Computed values

compound	symmetry	method	remark	formation energy [eV/atom]
FeAu4Cu3	Pmmm	HSE06	doubtful: it relaxed to a cell whose proportions differ from the given one's by over 8%	-0.06